First-principles data

LaPd$_4$Se$_2$ in P4$_2$/mnm, K$_{La}$ defect, 1/4 substitution; PBEsol (remark: doubtful); substitution energy: 2.72 eV
MgLa$_4$Zn in P4/mmm, Sn$_{Mg}$ defect, 1/4 substitution; LDA; DOS within ~0.4 eV of E$_F$: 1.313 states/eV per atom
Ba$_2$SnTe$_3$ in C2/c; r2SCAN+SOC (remark: doubtful: it includes the strain energy of another functional's geometry); formation energy from the elements: -1.45 eV atom⁻¹
K$_5$AuCl$_4$ in C2/m, (010) facet, 8.9-Å-thick slab; LDA; conduction band minimum below the vacuum level: 1.91 eV
Co$_5$Al in P$\bar{6}$2m; TM; calculated VBM–CBM gap: 0.00 eV
SnGe$_2$Si$_4$ in Imm2, neutral V$_{Sn}$ defect (next to 4 Si), 28-atom host supercell; r2SCAN (remark: doubtful: a label or description may not fit the structure that was computed); average outward displacement of the defect's nearest neighbors: -0.823 Å
Ba$_2$MgCu$_3$Sb$_4$ in C222, Au$_{Cu}$ defect (4-fold site), 1/9 substitution; PBEsol; substitution energy: -0.59 eV
ZrGaSe in P4/nmm, neutral Ga interstitial, 24-atom cell, from the pure elements; r2SCAN+SOC (remark: doubtful: it includes the strain energy of another functional's geometry); energy of formation: 0.71 eV
CaLa$_2$Cu$_2$O$_6$ in I4/mmm, (101) facet, 3.7-Å-thick slab; HSEsol; DOS within ~0.2 eV of E$_F$: 0.213 states/eV per atom
MoSi2-type Ti$_2$Pd in I4/mmm, Sb$_{Pd}$ defect, 1/9 substitution; PBEsol; substitution energy: 0.64 eV
YZnSn$_2$, (100) film, ca. 9 Å thick, outermost tin exchanged for silicon; HISS; calculated VBM–CBM gap: 0.00 eV
Sr$_2$MgZn in R3m, Sn$_{Mg}$ defect, 1/7 substitution; rev-vdW-DF2 (remark: doubtful: it includes the strain energy of another functional's geometry); substitution energy: -1.04 eV
LaYAuZn in P4mm, (110) facet, 5.1-Å-thick slab; SCAN+rVV10 (remark: doubtful); DOS within ~0.2 eV of E$_F$: 0.978 states/eV per atom
BaAg$_2$Bi$_2$ in P4/nmm; HSE06; DOS within ~0.2 eV of E$_F$: 0.277 states/eV per atom
BaFe2B2O7 in R32; PBEsol+DMFT (remark: not the ground state); largest long-lived d-shell local moment in the paramagnetic state: 4.682 μ_B; maximum short-time (τ = 0) d-shell moment: 4.711 μ_B
TiC$_2$O$_6$ in P2$_1$/c, Bi$_{Ti}$ defect, 1/4 substitution; DD-RSH-CAM (remark: doubtful); calculated largest E$_g$ near the Fermi energy: 2.427 eV
PtPd$_3$Ag$_2$, (001) film, thickness ≈ 8 Å, indices referred to the ordered cell, Cu substituted for the outermost Ag; r2SCAN; workfunction: 4.96 eV
Ba$_2$LiAgHfS$_5$ in P$\bar{1}$; PBEsol; formation energy from the elements: -1.60 eV atom⁻¹
MnPdAu4Ni6 in Pmm2; r2SCAN (remark: doubtful: it includes the strain energy of another functional's geometry); mixing energy relative to MnPd$_5$Ni$_6$ and MnAu$_5$Ni$_6$ in the Pmm2 structure: -11.32 meV/atom
SrMg$_2$Ti$_2$O$_7$ in Cm; r2SCAN (remark: doubtful); electron band mass: 1.23 mₑ
V$_4$MoPt$_5$ in P4/mmm, Au$_{Pt}$ defect (site 2 of 3), dopant: Au, 10%; r2SCAN; DOS within ~0.4 eV of E$_F$: 0.760 states/eV per atom
La2ZnIrO6 in P21/c, (010) surface, 5.7 Å film; HSE06; mean nearest-neighbour distance: 2.030 Å; slab thickness d between the centres of the outermost atoms: 4.881 Å; closest atom–atom distance: 1.926 Å
Hf$_2$Sn$_2$PtSe$_{10}$ in Cm; r2SCAN; electron band mass: 0.95 mₑ
La$_2$Ni$_3$ZnSi$_4$ in P$\bar{4}$m2, neutral Si$_{i}$ defect, pure-element reservoirs, 30-atom supercell; MACE-MPA-0 (machine-learned potential); energy of formation: 1.73 eV